At the HSE level, Cd_Hg in HgZn₂Se₃ (Cc) (1-in-6 replacement) shows a calculated widest gap in the density of states around E_F of 1.446 eV and a calculated HOMO-LUMO energy gap ΔE_HL of 1.446 eV.
According to r²SCAN, YCuIn (10-10) (P-62m) (6.4 Å thick film) has a near-Fermi-level density of states (DOS, window half-width ≈ 0.2 eV) of 1.018 states/eV per atom.